W(110) (clean surface), tris(tert-butoxy)(hydroxy)silane adsorbed, 1.13 nm² cell
functional: r2SCAN+rVV10
remark: crowded by its periodic images; the adsorbed molecule has a nearly broken bond
shortest distance from the molecule's Si to the surface's W: 2.66 Å
shortest distance from the molecule's O to the surface's W: 2.16 Å
elongation of the molecule's most stretched Si-O bond on adsorption: 22 %
net Bader charge of the adsorbed molecule: -1.03 e